Within r2SCAN, orthorhombic MnAl2Ge [Cmcm] is found to have a density of states N(E) averaged over approximately EF ± 0.2 eV of 0.180 states/eV per atom, a spin polarization P close to the Fermi level of 29.22 % and a max. atomic spin moment ms of 0.979 μ_B.
Within HSE12, the orthorhombic LuSn2(0 0 1) surface [Cmcm] (10.6 Å film) is found to have a density of states N(E) averaged over approximately EF ± 0.2 eV of 0.415 states/eV per atom.
the tetragonal HfTiCu(1 1 0) surface [P4/nmm] (6.5 Å film) was studied in r2SCAN, where its density of states N(E) averaged over approximately EF ± 0.2 eV equals 1.339 states/eV per atom.
Within GAM, a thin (110)-oriented layer of Ti2TaIr (about 9 Å thick, with Rh for the outermost Ir) is found to have a density of states N(E) averaged over approximately EF ± 0.2 eV of 1.010 states/eV per atom.
the triclinic Nb4Ru5Ir(0 0 1) surface [P-1] (12.2 Å film) was studied in r²SCAN+SOC, where its density of states N(E) averaged over approximately EF ± 0.2 eV equals 0.776 states/eV per atom.
the tetragonal Rh5Pt3(1 1 0) surface [P4/mmm] (5.7 Å film) was studied in r2SCAN (remark: doubtful), where its density of states N(E) averaged over approximately EF ± 0.2 eV equals 1.490 states/eV per atom.
the cubic Nb2VW(1 1 0) surface [Fm-3m] (6.7 Å film) was studied in HSE12s+SOC, where its density of states N(E) averaged over approximately EF ± 0.2 eV equals 0.882 states/eV per atom.
The (100) surface of CaAlSi [I41md] (6.3 Å film) was studied in r2SCAN, where its density of states N(E) averaged over approximately EF ± 0.2 eV equals 0.613 states/eV per atom.
the β-cobalt(1 1 1) surface (6.0 Å film) was studied in TM, where its density of states N(E) averaged over approximately EF ± 0.2 eV equals 1.182 states/eV per atom, its spin polarization P close to the Fermi level equals -76.86 % and its max. atomic spin moment ms equals 1.815 μ_B.
Within r²SCAN+SOC, the monoclinic Ta2V2C3(0 0 1) surface [C2/m] (14.9 Å film) is found to have a density of states N(E) averaged over approximately EF ± 0.2 eV of 0.487 states/eV per atom.
A thin (10-10)-oriented layer of Ca3PtAl3Sn2 (about 12 Å thick (on the ordered crystal's own axes)) was studied in HSE06, where its density of states N(E) averaged over approximately EF ± 0.2 eV equals 0.356 states/eV per atom.
orthorhombic VRh2Pt [Ama2] was studied in r²SCAN+SOC, where its density of states N(E) averaged over approximately EF ± 0.2 eV equals 0.728 states/eV per atom.
the tetragonal MgLaSn(1 0 0) surface [P4/nmm] (4.6 Å film) was studied in r²SCAN+SOC, where its density of states N(E) averaged over approximately EF ± 0.2 eV equals 0.930 states/eV per atom.
the tetragonal CaPt2Ga2(1 0 0) surface [P4/nmm] (4.1 Å film) was studied in r²SCAN+rVV10 (remark: doubtful), where its density of states N(E) averaged over approximately EF ± 0.2 eV equals 0.278 states/eV per atom.
Within HISS, the monoclinic Zr3Ti2TaN6(0 1 0) surface [C2/m] (9.4 Å film) is found to have a density of states N(E) averaged over approximately EF ± 0.2 eV of 0.249 states/eV per atom.
the trigonal CoAl3(11-20) surface [P-3m1] (8.4 Å film) was studied in PBEsol, where its density of states N(E) averaged over approximately EF ± 0.2 eV equals 0.691 states/eV per atom, its spin polarization P close to the Fermi level equals -19.63 % and its max. atomic spin moment ms equals 0.705 μ_B.
tetragonal Ti2Pt [I4/mmm] was studied in PBEsol, where its density of states N(E) averaged over approximately EF ± 0.2 eV equals 0.602 states/eV per atom, its average vF equals 4.672 10⁵ m/s, its modulus of rigidity (Hill average) equals 79.19 GPa, its E_Hill equals 206.7 GPa, its elastic tensor component C11 equals 259.5 GPa and its elastic tensor component C12 equals 145.1 GPa.
The (110) surface of Sr4AuGa [P4/mmm] (5.4 Å film) was studied in WC, where its density of states N(E) averaged over approximately EF ± 0.2 eV equals 0.802 states/eV per atom.
Within HSE06, the tetragonal Y4Au3Zn(1 1 0) surface [P4/mmm] (7.5 Å film) (remark: doubtful) is found to have a density of states N(E) averaged over approximately EF ± 0.2 eV of 0.676 states/eV per atom.
The (100) surface of Ta2WB2 [P4/mbm] (9.1 Å film) was studied in PBEsol, where its density of states N(E) averaged over approximately EF ± 0.2 eV equals 0.519 states/eV per atom.
Within r²SCAN+SOC, the (11-20) surface of LaYBi2 [R-3m] (6.8 Å film) is found to have a density of states N(E) averaged over approximately EF ± 0.2 eV of 0.550 states/eV per atom.
the orthorhombic V3Al(0 1 0) surface [Cmmm] (4.2 Å film) was studied in WC, where its density of states N(E) averaged over approximately EF ± 0.2 eV equals 1.181 states/eV per atom.
Within TM, the rhombohedral LaPd2Ga(11-20) surface [R-3m] (4.4 Å film) is found to have a density of states N(E) averaged over approximately EF ± 0.2 eV of 0.450 states/eV per atom.
Within PBEsol, the (100) surface of ThCr2Si2-type TbFe2Ge2 [I4/mmm] (7.9 Å film) is found to have a density of states N(E) averaged over approximately EF ± 0.2 eV of 1.933 states/eV per atom, a spin polarization P close to the Fermi level of -69.71 % and a max. atomic spin moment ms of 5.829 μ_B.